{"compound": "bare Mo(110)", "system": "surface Mo atom (bonded to 10 Mo, and to 2 C of the adsorbate; level with the adsorbate-free surface's top heavy atom) beside intact adsorbed W(CO)6, coverage 0.89 per nm²", "method": "PBEsol ΔSCF on r²SCAN+rVV10 geometries", "remark": "its lab check passed, but had no case like this; partly dissociated, with a bond stretched by over 18%", "EB(Mo 3d5/2) (EF = 0, calibrated to one experimental line) [eV]": 227.58, "Mo 3d5/2 binding energy shift relative to the substrate peak [eV]": -0.32}